Crystal	Symmetry	Functional	Remark	E$_{form}$ [eV per atom]
ScHf$_{2}$N$_{3}$	P$\bar{3}$m1	SOGGA	doubtful: it includes the strain energy of another functional's geometry	-2.06
Zr$_{2}$TiZn$_{3}$	P4/mmm	r2SCAN+SOC	-	-0.29
Pb$_{4}$CdTeS$_{4}$	Immm	r2SCAN	-	-0.60
PdAl$_{2}$	Fm$\bar{3}$m	r2SCAN	-	-0.64
Ta$_{4}$Te$_{5}$S$_{3}$	Pm	LDA	doubtful: it includes the strain energy of another functional's geometry	-0.70
SrZnOTe	Cmc21	r2SCAN+rVV10	doubtful: it includes the strain energy of another functional's geometry	-1.80
ZrSnS$_{4}$	Pmn2$_{1}$	r2SCAN+rVV10	-	-1.15
Y$_{2}$SiSe	R$\bar{3}$m	HSE06	doubtful: it includes the strain energy of another functional's geometry	-1.51
FrAuSe	Cmcm	optB86b-vdW	doubtful: it includes the strain energy of another functional's geometry	-0.70
AgTl$_{2}$CrCl$_{6}$	C2/m	r2SCAN	doubtful: it includes the strain energy of another functional's geometry	-1.21
NiAuSn4	P21/c	rev-vdW-DF2	doubtful: it includes the strain energy of another functional's geometry	-0.14
ZrTaCo$_{2}$Ni$_{2}$	Imm2	WC	doubtful: it includes the strain energy of another functional's geometry	-0.31
Sr$_{6}$Hg$_{4}$SnGe$_{3}$	C2	r2SCAN	doubtful: it includes the strain energy of another functional's geometry	-0.58
Fe$_{12}$SiGe$_{3}$	Pm$\bar{3}$m	TM	doubtful: it includes the strain energy of another functional's geometry	-0.24
Na2CuCaYS4	P-42m	PET-OMAD-S (machine-learned potential)	-	-1.21
Al$_{2}$Ti$_{2}$GeO$_{9}$	C2/m	r2SCAN+D3(BJ)	-	-2.80